Computed values

InHfZn (space group I4mm) by r²SCAN+rVV10 -> cell volume per atom 19 Å^3/atom